LuHO (F-43m) was studied in hybrid DFT (HSE06), where its calculated smallest direct band-gap energy E_g,dir equals 5.60 eV. Within hybrid DFT (HSE06), BaPbMgF6 (I4mm) is found to have a calculated smallest direct band-gap energy E_g,dir of 6.53 eV. Within HSEsol, CsPbBr3 (R-3m) is found to have a calculated smallest direct band-gap energy E_g,dir of 4.35 eV, a D_calc of 4.68 g/cm³ and an energy relative to the most stable decomposition products of 54 meV atom⁻¹. In the lab, CsPbBr3 (orthorhombic, Pnma) shows a density of 4.87 g/cm³ (300 K). Within r2SCAN+D4, HgSi2Cl6 (R-3) is found to have a calculated smallest direct band-gap energy E_g,dir of 3.75 eV. Within hybrid DFT (HSE06), ordered HfBr1.5Cl1.5 (Cm) is found to have a calculated smallest direct band-gap energy E_g,dir of 1.41 eV. Within hybrid DFT (HSE06), Ca2TiGeO6 (P4/m) is found to have a calculated smallest direct band-gap energy E_g,dir of 4.85 eV, a D_calc of 4.59 g/cm³ and an energy relative to the most stable decomposition products of 58 meV atom⁻¹. Within r2SCAN+rVV10, BaSiS3 (P212121) is found to have a calculated smallest direct band-gap energy E_g,dir of 3.47 eV. Within DFT (r2SCAN), SrCeF6 (Fm-3m) is found to have a calculated smallest direct band-gap energy E_g,dir of 3.60 eV. Rb2MnF4 (I4/mmm) was studied in hybrid DFT (HSE06), where its calculated smallest direct band-gap energy E_g,dir equals 5.04 eV. Within DFT (r2SCAN), CaFe2O5 (Pmmn) is found to have a calculated smallest direct band-gap energy E_g,dir of 1.16 eV. TaTe2Br6 (P-1) was studied in hybrid DFT (HSE06), where its calculated smallest direct band-gap energy E_g,dir equals 1.35 eV. Within hybrid DFT (HSE06), KV2O5 (Cc) is found to have a calculated smallest direct band-gap energy E_g,dir of 3.16 eV.